4H-silicon carbide, complex formed by substitutional O on the C site and a missing Si atom, 4H polytype, charge -1, spin 1/2, on the hexagonal site of C and the quasi-cubic site of Si, about C1 symmetry, nucleus: C with 4 Si at 1.88 to 1.90 Å, 2.92 Å from the atom with the most spin | HSE | isotropic ¹³C hyperfine coupling constant: 20.2 MHz | ¹³C anisotropic hyperfine parameter b (A∥ = a + 2b): 3.98 MHz | net unpaired spin inside the atomic Voronoi polyhedron: 0.037 electrons | net s-electron spin within the atom's projector augmented-wave sphere: 0.003 electrons | N_p↑ − N_p↓ in the atom's PAW sphere: 0.020 electrons